Computed values

At the TASK on r2SCAN geometries level, SiGe (space group F-43m) doped with 3.7×10²⁰ cm⁻³ Al occupying 1.56% of the Ge sublattice (ordered alloy, periodically repeated neutral dopants, lattice constants fixed at the undoped r2SCAN values, no SOC) (remark: not checked against measurements) shows an impurity scattering potential for holes (rms matrix element times cell volume) at q = 0.49 Å⁻¹ and 0.26 eV from the valence band edge of 48 eV Å³.

At the hybrid DFT (HSE06) level, Mg substituting for In in cubic indium oxide (charge 0, spin 1/2, on the In site with 6 O at a mean 2.19 Å, about C2 symmetry, nucleus: O with 1 Mg at 2.09 Å and 3 In at 2.22 to 2.49 Å, with the most spin, mean of 2 alike) (remark: a lower, rearranged state exists) shows an integrated p spin density inside the atomic PAW sphere of 0.398 electrons.

At the CCSD(T)//ωB97X-D3(BJ) level, vapor-phase H₂ addition to OsO₄ producing OsH(O)₃(OH) (remark: not checked against measurements; its basis overbinds saddles with such heavy atoms, so the barrier is probably too low) shows an activation enthalpy at 298 K relative to the separated reactants on the singlet surface of 221.9 kJ/mol.

At the DFT (r2SCAN) level, an O vacancy holding one H in amorphous InGaZnO4 (charge +1, with H bonded to In at 1.92 Å, In at 1.98 Å, and 2.56 Å from the nearest O) (remark: a learned potential made the glass; this method's wavenumbers just missed their lab check) shows a largest harmonic wavenumber of the hydrogen vibrations of 1365 cm^-1 and a Bader charge of H of -0.47 e.

According to DFT (r2SCAN), near-interfacial V_O in an amorphous HfO₂/InGaZnO₄ bilayer, both layers amorphous (2.6 Å into the amorphous InGaZnO4 from interface 2, total charge 0, reaction: the O vacancy + H2 → 2 H on its cations) (remark: one path at one site in one model; only H's modes are counted; not checked against measurements) has a zero-point energy contribution to the forward reaction barrier for hydrogen (¹H) of -0.118 eV, a ZPE(TS) − ZPE(initial state), D isotope of -0.083 eV, a change in reverse barrier height due to zero-point energy, H case of -0.039 eV, a zero-point energy correction to the reverse barrier for deuterium of -0.028 eV, a reaction-energy shift from zero-point motion for ¹H of -0.079 eV and a zero-point vibrational energy (ZPVE) correction to the energy of reaction, deuterium case of -0.056 eV.

At the HSE06 ΔSCF on r2SCAN+rVV10 geometries level, a Si atom (bonded to C and 3 Cl, and to O of the surface) of intact adsorbed Si(nPr)Cl3 on hydroxylated m-HfO₂(1̄11) slab with 2.3 singly coordinated and 2.3 bridge-bonded OH groups per nm² of surface (adsorbate coverage of 0.76 per nm²) (remark: not checked against measurements; at best metastable, as a reacted form is lower) shows a core-level Si 2p3/2 binding-energy shift (relative to Si bonded to C and 3 Cl in gaseous Si(nPr)Cl3) of -0.86 eV.

According to hybrid DFT (HSE06), an arsenic–gallium divacancy in gallium arsenide (charge -1, spin 1/2, about Cs symmetry, nucleus: Ga with 4 As at 2.46 Å, 4.03 Å from the atom with the most spin, mean of 2 alike) (remark: this charge is never the stable one; the isotropic part lacks core polarization) has an isotropic hf interaction constant a of ⁶⁹Ga of 78.5 MHz and a ⁶⁹Ga anisotropic hyperfine parameter b (A∥ = a + 2b) of 4.59 MHz.

At the HISS level, an N dangling bond (back-bonded to two Si) near the SiO₂/Si₃N₄ interface (5.1 Å from interface 1 on the amorphous Si₃N₄ side) (remark: one site in one model; the same calculation in HSE06 missed its lab check) shows a thermodynamic charge-state transition energy (0/-1) measured from the valence band top of amorphous Si₃N₄ of 1.81 eV.

According to DFT (r2SCAN), copper substituted for tungsten at the (114)[11̄0] symmetrical tilt grain boundary in C11b-structured WSi₂ (most open W substitutional site, solute coverage 1/0.82 nm⁻²) (remark: not checked against measurements) has a ΔE_seg from a substitutional site in bulk WSi₂ (negative = attractive) of -1.38 eV.

At the PBEsol on HSE06 geometries level, P on Ge's site next to a vacancy of Si in zinc-blende SiGe [F-43m] (an ordered alloy, charge -2, spin 1/2, about Cs symmetry, nucleus: Si with 4 Ge at 2.40 Å, 6.24 Å from the atom with the most spin, mean of 2 alike) (remark: the isotropic part lacks core polarization) shows an A_iso(²⁹Si) of -7.55 MHz and an axial component b of the ²⁹Si hyperfine tensor (A∥ = a + 2b) of -0.89 MHz.

At the r2SCAN + transition-state theory level, hydrogen interstitial defect in amorphous In-Ga-Zn oxide of metal composition In:Ga:Zn = 1:2:1 (averaged over sites) (remark: a learned potential made the glass; not checked against measurements) shows a log10 proton hopping rate [s⁻¹], lowest-Ea jump to a neighboring O, charge +1, 100 °C of 3.8, a log10 proton hopping rate [s⁻¹], lowest-Ea jump to a neighboring O, charge +1, 250 °C of 6.4 and a log10 proton hopping rate [s⁻¹], lowest-Ea jump to a neighboring O, charge +1, 400 °C of 7.7.

At the HISS level, Si_In-H complex near the a-HfO₂/a-In₃GaZn₂O₈ interface (3.3 Å from interface 1 on the amorphous In₃GaZn₂O₈ side) (remark: one site in one model; not checked against measurements) shows a H binding energy with EF at the valence band edge of a-In₃GaZn₂O₈ (free-atom reference, positive = bound) of 5.61 eV, an Eb(H) at EF = midgap of a-In₃GaZn₂O₈ (vs. free H atom, Eb > 0 means bound) of 4.02 eV and a detachment energy of hydrogen as a free atom when the Fermi level lies at the conduction band edge of amorphous In₃GaZn₂O₈ of 2.43 eV.

According to r2SCAN ΔSCF on r2SCAN+rVV10 geometries, a Cl atom (in Cl4Ta; bonded to Ta, and to Ti of the surface; Cl-Ta 2.43 Å, Cl-surface Ti 2.43 Å; one of 2 alike) of reacted TaCl5 (split into Cl4Ta (on Si and Ti) and Cl (on Ti)) on TiSi₂(001) (Strukturbericht C54, clean surface) (adsorbate coverage of 0.64 per nm²) (remark: not checked against measurements; the thin slab distorts; the surface is metastable, as it has a lower form; other products may be lower) has a Cl 2p3/2 CLS w.r.t. site-averaged Ta-bound Cl in TaCl₅(g) (adsorbate-free surface WF added) of -2.81 eV, an initial-state part of the Cl 2p3/2 shift (relative to Cl bonded to Ta in gaseous TaCl5, the mean over its unlike such atoms, after adding the adsorbate-free surface's work function) of -0.65 eV and a final-state (screening) part of the Cl 2p3/2 shift (relative to Cl bonded to Ta in gaseous TaCl5, the mean over its unlike such atoms, after adding the adsorbate-free surface's work function) of -2.16 eV.

According to HSE06 on r2SCAN geometries, an O atom (bonded to 1 In and 2 Ga; 3.25 Å from the defect) at interstitial H (charge +1; as a hydroxyl; nearest metals Ga at 2.5 Å, Ga at 2.7 Å, In at 2.7 Å, In at 2.7 Å and Ga at 2.8 Å) in amorphous ternary oxide containing indium and gallium in a mole ratio of 1 to 1 (remark: such values missed their lab check; a learned potential made the glass) has a ¹⁷O quadrupolar coupling constant C_Q of 6.25 MHz.

According to hybrid DFT (HSE06), a Pt substitutional in silicon (remark: not converged with the cell's size; spin-orbit coupling matters here, and is left out; less sure for a partly filled d or f shell) has a (+1/0) charge transition level above the VBM of 0.34 eV, a (+1/0) charge transition level below the CBM of 0.80 eV, a (0/−1) charge transition level above the VBM of 0.90 eV and a (0/−1) charge transition level below the CBM of 0.24 eV. Experiment gives Si (Fd-3m) a defect level above the valence band of 0.35 eV (for Pt, donor, p-type), a defect level below the conduction band of 0.82 eV (for Pt, donor), a defect level above the valence band of 0.42 eV (for Pt, acceptor, lower of two levels) and a defect level below the conduction band of 0.23 eV (for Pt, acceptor, substitutional).

According to DFT-PBEsol, aluminum–vanadium divacancy in vanadium trialuminide [I4/mmm] (tetragonal D0_22-ordered, space group I4/mmm (No. 139)) (remark: the same calculation in r2SCAN missed its lab check on diffusion in compounds; a lower path may exist; uses lower magnetic states in which it wasn't relaxed) has an Em in the basal plane of 2.09 eV, a basal-plane diffusion activation energy Q, E_f + Em, stoichiometric composition at 300 °C of 4.96 eV, an activation energy for migration along [001] of 2.77 eV, an activation energy for diffusion along c (formation + migration), stoichiometric crystal at 300 °C of 5.64 eV and an Em (∥ c) from the lowest metastable minimum on the path of 2.69 eV.

According to DFT (r2SCAN), an O atom (bonded to 3 In; 2.47 Å from the defect) at interstitial H (charge +1; as a hydroxyl; nearest metals In at 2.5 Å, In at 2.6 Å, In at 2.6 Å, In at 2.9 Å and In at 3.1 Å) in a-InGaZnO (In:Ga:Zn = 10:1:1) (remark: such values missed their lab check; a learned potential made the glass) has a ¹⁷O quadrupolar coupling constant C_Q of 5.10 MHz and a quadrupolar asymmetry parameter ηQ of 0.56.

According to ωB97X-D3(BJ), the transition state for WCl₅ + Si(OH)(OSiH₃)₃ → W(OSi(OSiH₃)₃)Cl₄ + HCl in the gas phase (doublet path; second reactant: a molecular model of a lone silanol; surface modeled: silica) has a magnitude of the imaginary vibrational frequency of 986 cm^-1, a net Hirshfeld charge on the first reactant moiety of 0.03 e and a net unpaired spin population on the atoms from the first reactant of 0.99.

According to ωB97X-D3(BJ), the gas-phase addition MoO2F2 + HCHO → Mo(HCOO)(OH)F2 has a separation in the product of the hydrogen and carbon atoms whose bond was cleaved of 3.45 angstrom, a H–C Mayer bond order in the product (broken bond) of 0.00, a r_H–O (new bond, product geometry) of 0.97 angstrom, a Mayer bond order between the newly bonded H and O atoms in the product of 0.95, a r_C–O (new bond, product geometry) of 1.29 angstrom and a Mayer bond order between the newly bonded C and O atoms in the product of 1.26.

At the B3LYP-D4/C-PCM level, the eighth transition state in the aqueous cleavage of the Si-N bond of Si(NH2)2F-NHSiH3 (a cluster model of silicon nitride) by water (helped by H2SO4) (3 further explicit waters, etchant at 1 mol/L, its parts already together, associative path; at this point: H transfer) shows a Si–N_LG distance (LG: leaving group) of 1.964 angstrom and a magnitude of the imaginary vibrational frequency of 675 cm^-1.

According to harmonic transition-state theory on RPBE//rev-vdW-DF2, the reaction BH2OC(CH3)(CHC(CH3)(O))* → BHOC(CH3)(CHC(CH3)(O))* + H* on Ru(10-11) (remark: further bonds break past the saddle) has a log10 kf(200 °C) in s⁻¹ of 13.0, a log10 kf(300 °C) in s⁻¹ of 13.1, a log10 kf(400 °C) in s⁻¹ of 13.1, a log10 kb (s⁻¹ per site, unit coverages) at 300 °C of 10.7 and a log10 of the reactive sticking coefficient at 300 °C of 0.0.

According to B2GP-PLYP-D3(BJ)//ωB97X-D3(BJ), the gas-phase dissociative ionization e⁻ + WOF → WO + F⁺ + 2 e⁻ (remark: not checked against measurements; a ground state's spin is unsure) has a minimum energy thermochemically required for the reaction at 0 K of 23.17 eV.

According to DD-r2SCAN, a Cd substitutional in cubic diamond (carbon) (ground-state structure at each charge state q) has a relaxation volume of the defect with charge +1, electron chemical potential at the VBM of 14.8 Å³, a relaxation volume at charge +1, Fermi level at the bottom of the conduction band of 15.7 Å³, a slope of defect formation energy vs. (001) biaxial tensile strain, charge state +1, Fermi level at VBM of -773 meV/% and a strain derivative of the defect formation energy under uniaxial tension along [110], charge state +1, Fermi level at the VBM of -383 meV/%.

According to TASK, a Se vacancy with added 2 H near the interface of amorphous HfO2 on monolayer WSe2 (z = 1.6 Å into the WSe₂ monolayer, with z = 0 at interface 1) (remark: one site in one model; one charge is only metastable; the same calculation in HSE06 missed its lab check) has a -1/-2 transition energy above the valence-band top of single-layer WSe₂ of 1.61 eV, a -2/-3 transition energy above the valence-band top of single-layer WSe₂ of 1.88 eV and a -3/-4 transition energy above the valence-band top of single-layer WSe₂ of 2.44 eV.

At the LAK on r2SCAN geometries level, a Ga atom (bonded to 4 O at 1.81 to 1.89 Å) in a-InGaZnO (In:Ga:Zn = 3:2:1) (no defects, quench #1) (remark: such values missed their lab check; a learned potential made the glass) shows a ⁷¹Ga C_Q of -14.3 MHz.

According to DFT (r2SCAN), a Ga atom (with a share of the trapped electrons; neighbours O at 1.85, 1.90 and 1.95 Å; nearest metal In at 2.61 Å; 2.29 Å from the defect) at interstitial H (charge -1; as a hydroxyl; nearest metals Zn at 2.3 Å, Ga at 2.3 Å, Zn at 2.6 Å, Zn at 2.7 Å and In at 2.7 Å) in a-InGaZnO (In:Ga:Zn = 4:2:3) (remark: a learned potential made the glass; metals trap two of the electrons, and in HSE06 such forms are almost never as stable as charge +1) has a sphere-projected s population difference for the same atom (defective minus defect-free) of 0.09.

At the DFT-PBEsol level, the polar Pca2₁ phase of Hf₀.₅Zr₀.₅O₂ with 6.25 cat.% Gd and compensating vacancies on 1.56% of O sites ((111) film, εxx = εyy = -2%, single SQS cell (Hf₁₅Zr₁₅Gd₂O₆₃), lowest unconstrained switching pathway found, 32 f.u. switched) (remark: not checked against measurements) shows an activation barrier for ferroelectric switching of 30.7 meV per formula unit.

At the RPBE on rescaled rev-vdW-DF2 geometries level, Ru substituting for one Si atom at a depth of 0.6 Å in Co/Si-terminated CoSi(100) (remark: the same calculation in rev-vdW-DF2 missed its lab check on pure metals; the clean slab may be magnetic) shows a formation energy of substitutional Ru on the Si site (referenced to the elemental solids) of 1.95 eV.

At the RPBE//r2SCAN+rVV10 level, the reaction BuPO3H2 → C4H10O3P* + H* (by C-H scission; BuPO3H2 = butylphosphonic acid) on bare W(110) (1.13 nm² cell) (remark: r2SCAN+rVV10 missed its lab check on barriers) shows an activation barrier from the adsorbed state of 1.27 eV and a transition-state energy relative to the separated reactants of 0.77 eV.

According to HSE06 on r2SCAN geometries, a Zn atom (bonded to 4 O; 3.53 Å from the defect) at interstitial H (charge -1; as H on metal; nearest metals Zn at 1.6 Å, Zn at 2.7 Å, Zn at 2.8 Å, Zn at 3.0 Å and Zn at 3.2 Å) in amorphous ternary oxide containing gallium and zinc in a mole ratio of 1 to 5 (remark: such values missed their lab check; a learned potential made the glass; usually not the lowest form at this charge; includes a lasting rearrangement of the glass) has a C_Q(⁶⁷Zn) of 17.6 MHz.

At the DFT (r2SCAN) level, an interstitial O atom neighboring an interstitial O atom in β-silicon nitride (charge -2, on the N site with 3 Si at 1.73 to 1.74 Å, atom: N with 1 N at 1.45 Å and 2 Si at 1.67 to 1.90 Å, part of the defect) shows a net Bader charge on N in the ground state of -1.45 e.

According to CCSD(T)//ωB97X-D3(BJ), the gas-phase dissociative electron attachment e⁻ + GeH3(OiPr) → GeH2(OiPr)⁻ + H (remark: not checked against measurements) has a minimum energy thermochemically required for the reaction at 0 K of 1.68 eV.